Ca3Au2Ga4 (C2/m) / r²SCAN / modulus of rigidity (G): 35.3 GPa / Young's modulus: 88.6 GPa / Poisson's ratio: 0.26 / density ρ: 6.81 g/cc / inverse volume compressibility: 56.6 GPa / A^U: 0.53
orthorhombic Y3GaS (Cmcm) / r2SCAN+rVV10 / atomic volume: 24.8 Å3/atom